adsorbed cyclo-C(CH2CH3)CH2CHCHCHCH on the (111) surface of molybdenum by RPBE//rev-vdW-DF2 (remark: the same calculation in rev-vdW-DF2 missed its lab check) -> formation energy w.r.t. CH4(g) + H2(g) 8.25 eV
interstitial O in amorphous InGaZnO4 of low density (5.24 g/cm³), at a site where it rests at charge 0 as a peroxide ion, with O bonded to Zn at 1.96 Å, Zn at 2.10 Å, In at 2.23 Å, and O bonded to Zn at 2.01 Å, In at 2.32 Å, Fermi level at the conduction band minimum, against ½O2 by HSE06 (remark: a learned potential made the glass; not checked against measurements, and a related check on crystals missed; a single hole may be bound too weakly; one site in one model) -> energy of formation for charge state -1 0.25 eV
CH2CCHC adsorbate on Rh(111) by rev-vdW-DF2 (remark: this method missed its lab check) -> formation energy w.r.t. CH4(g) + H2(g) 3.84 eV
SiCl on the (0001) surface of ruthenium precovered with 15.7 silicon atoms per nm², 1.02 nm² surface supercell by rev-vdW-DF2 (remark: this method missed its lab check on clean surfaces; the layer is metastable) -> formation energy taking SiH4(g), HCl(g) and H2(g) as reference states -1.73 eV, adsorption energy penalty vs. the clean surface (positive = weaker binding) 0.91 eV
Ir(C2H4)Cl2 adsorbed on Ir(111) by rev-vdW-DF2 (remark: this method missed its lab check; some starts fell apart, so it may be short-lived) -> E_f (vs. Ir(s), CH4(g), HCl(g), H2(g)) 0.46 eV
cyclo[CCHCHCHCH] adsorbed on Si-terminated C49-TiSi2(021) (axes a < c < b) by r2SCAN+rVV10//rev-vdW-DF2 (remark: the same calculation in rev-vdW-DF2 missed its lab check) -> formation energy w.r.t. CH4(g) + H2(g) 6.16 eV
self-trapped holes (a peroxide at charge +2) in amorphous In-Ga-Zn oxide (In:Ga:Zn = 2:3:1), on atoms within a few Å of an O site at the top of the valence band, originally bonded to Ga at 1.89 Å, Zn at 2.12 Å, In at 2.24 Å, In at 2.33 Å, Fermi level at the conduction band minimum, against the perfect film by HSE06 (relaxed in HSE06) (remark: a learned potential made the glass; not checked against measurements, and a related check on crystals missed; one site in one model) -> energy of formation for charge state +2 4.18 eV